Calculations on AgCrPuO<sub>6</sub> [P-31c] with r2SCAN+U yield a Drude plasma energy ħΩ_p of 1.28 eV, a root-mean-square Fermi velocity of 1.62 ×10⁵ m/s, a bulk resistivity × electron mean free path of 53.8 ×10⁻¹⁶ Ω m², a minimum plasma energy ħω_p of 0.97 eV, a largest principal plasma frequency of 1.74 eV and a best-axis ρλ of 32.6 ×10⁻¹⁶ Ω m². Calculations on ZrZn<sub>2</sub> [P6/mmm] with r2SCAN yield an unscreened Drude plasma frequency ħω_p of 4.47 eV, a minimum unscreened ħω_p over polarizations of 4.26 eV, a first (lowest) plasmon energy of 15.29 eV, a solar absorptance of an opaque sample of 49 %, a daylight transmission at 10 nm thickness of 32 % and a hyperbolic bandwidth of 0.00 eV. With r2SCAN, we obtain for La<sub>2</sub>Pt<sub>6</sub>SiB [I4mm] an unscreened Drude plasma frequency ħω_p of 3.83 eV, a minimum unscreened ħω_p over polarizations of 3.19 eV, a first (lowest) plasmon energy of 13.05 eV, a plasmonic quality factor −ε<sub>1</sub>/ε<sub>2</sub> at 633 nm of 0.30, a solar absorptance of an opaque sample of 43 % and a daylight transmission at 10 nm thickness of 24 %. Calculations on Ca2MgZn [P4/mmm] with r2SCAN yield a Ca–Zn nearest-neighbor distance of 3.16 Å and a Ca–Mg nearest-neighbor distance of 3.46 Å. With r2SCAN+rVV10, we obtain for LaCuTe<sub>2</sub> [P2<sub>1</sub>/c] a calculated smallest direct gap of 0.85 eV and a calculated band gap in the presence of spin-orbit coupling of 0.66 eV. With r2SCAN+rVV10, we obtain for BaSc<sub>2</sub>Bi<sub>2</sub>O [P4/mmm] an electric field gradient (EFG) V<sub>zz</sub> at oxygen nuclei of -1.94 ×10²¹ V/m², an asymmetry parameter of the electric field gradient at O of 0.00, a modulus of the oxygen nuclear quadrupole coupling e²Qq/h of 1.20 MHz and a highest ν<sub>NQR</sub>(O) of 0.360 MHz. Calculations on PbCu<sub>2</sub>MnCl<sub>8</sub> [P-1] with r2SCAN+U+rVV10 yield a site-resolved magnetic moment (Cu) of -0.44 Bohr magnetons and a site-resolved magnetic moment (Mn) of 4.03 Bohr magnetons. With r2SCAN, we obtain for CaMg<sub>3</sub>GeN<sub>4</sub> [Cm] an elastic stiffness constant C<sub>46</sub> of 8.1 GPa. With r2SCAN, we obtain for Sc<sub>4</sub>AgAu<sub>5</sub> [P4/mmm] a Sc 3d contribution to N(E<sub>F</sub>) in states per eV per Sc atom of 0.72, an Ag 4d contribution to N(E<sub>F</sub>) in states per eV per Ag atom of 0.029 and an Au 5d contribution to N(E<sub>F</sub>) in states per eV per Au atom of 0.077. With r2SCAN, we obtain for Cu<sub>2</sub>PdTe<sub>4</sub> [Imma] an enthalpy of formation of -0.13 eV per atom. With r2SCAN, we obtain for Sr<sub>2</sub>VO<sub>3</sub>(PO<sub>4</sub>) [Cm] a hole eff. mass (3° from c) of 5.2 m_e, a hole effective mass along the b axis of 9.2 m_e and a valence-band hole effective mass at an angle of 3° to the reciprocal axis a* of 38 m_e. With r2SCAN+rVV10, we obtain for Ca<sub>3</sub>In<sub>3</sub>SnBi<sub>2</sub> [P-62m] an imaginary part of the interband dielectric function at 3 eV of 14 and an imaginary part of the interband dielectric function at 5 eV of 4.5. Calculations on Sr<sub>10</sub>As<sub>4</sub>O<sub>3</sub> [I4/mmm] with r2SCAN+rVV10 yield an unscreened Drude plasma frequency ħω_p of 2.44 eV, a minimum unscreened ħω_p over polarizations of 1.31 eV, a first (lowest) plasmon energy of 1.60 eV, a width of the transparent window on the high-energy side of the plasmon of 0.94 eV, a solar absorptance of an opaque sample of 66 % and a daylight transmission at 10 nm thickness of 90 %. With r2SCAN+rVV10, we obtain for C<sub>9</sub>H<sub>12</sub>ClN<sub>3</sub>O<sub>3</sub>Zn [P-1] a modulus of the chlorine nuclear quadrupole coupling e²Qq/h of 17.9 MHz and a highest ν<sub>NQR</sub>(Cl) of 9.18 MHz. Calculations on BaLaPd<sub>8</sub>B<sub>2</sub> [P6/mmm] with r2SCAN yield a spectral reflectance R(λ) at 450 nm of 50 %, a spectral reflectance R(λ) at 550 nm of 54 %, a spectral reflectance R(λ) at 633 nm of 52 % and a spectral reflectance R(λ) at 650 nm of 51 %. With r2SCAN, we obtain for Hf2Ni9Sn [P4/mmm] an imaginary part of the interband dielectric function at 0.5 eV of 15, an imaginary part of the interband dielectric function at 0.75 eV of 26, an imaginary part of the interband dielectric function at 1 eV of 52, an imaginary part of the interband dielectric function at 1.25 eV of 40, an imaginary part of the interband dielectric function at 1.5 eV of 50 and an imaginary part of the interband dielectric function at 2 eV of 31. With r2SCAN, we obtain for Pt<sub>12</sub>Ga<sub>3</sub>Si [P4/mmm] a ratio of absorption cross-section to particle volume for a small sphere suspended in water at wavelengths of 400 to 700 nm of 8.3 μm²/μm³ and a ratio of absorption cross-section to particle volume for a small sphere suspended in water at wavelengths of 700 to 1350 nm of 2.3 μm²/μm³. Calculations on La<sub>2</sub>CoSn<sub>4</sub> [Amm2] with r2SCAN yield a d ln M/d ln V of 2.65 and a bulk modulus under hydrostatic loading of 56.6 GPa. With r2SCAN+rVV10, we obtain for VTe2 [C2/m] a cell volume per atom of 25.8 Å³ per atom. Calculations on FeCo<sub>2</sub>Zn [P4/mmm] with r2SCAN yield a Co–Zn nearest-neighbor distance of 2.47 Å and a Fe–Co nearest-neighbor distance of 2.47 Å. With r2SCAN+rVV10 shifted to the HSE06 gap, we obtain for Tm<sub>2</sub>Te<sub>3</sub> [Fddd] a refractive index for 589 nm light polarised parallel to the a-axis of 3.62, a refractive index for 589 nm light polarised parallel to the b-axis of 3.55 and a n (E ∥ c, λ = 589 nm) of 3.57. Calculations on C<sub>12</sub>H<sub>16</sub>Cl<sub>3</sub>N<sub>8</sub>Ru [C2/c] with r2SCAN+rVV10 yield a H 1s PDOS per atom integrated over occupied states of 0.6, an occupied H 1s band centre relative to the VBM of -8.11 eV, a Cl 3p PDOS per atom integrated over occupied states of 5.6 and an occupied Cl 3p band centre relative to the VBM of -2.71 eV. With HSE06, we obtain for CsRb3Hg2Pb2 [Pm] a calculated VBM–CBM gap of 0.50 eV. Calculations on Y8CuZn2 [C2/m] with r2SCAN yield an enthalpy of formation of -0.14 eV per atom.